With SevenNet-l3i5 (machine-learned potential), we obtain for HfV2B6 (P6/mmm) a lowest Γ-point phonon frequency excluding acoustic modes (imaginary reported as negative) of 173.2 cm^-1.
Calculations on manganese ditelluride (MnTe2) (P-3m1) with rVV10 yield a lowest Γ-point phonon frequency excluding acoustic modes (imaginary reported as negative) of 85.38 cm^-1.
With EAM (force field), we obtain for TaPd8 (I4/mmm) a lowest Γ-point phonon frequency excluding acoustic modes (imaginary reported as negative) of 99.06 cm^-1.
Calculations on MgYPdAu (F-43m) with DFT (PBEsol) yield a lowest Γ-point phonon frequency excluding acoustic modes (imaginary reported as negative) of 66.41 cm^-1.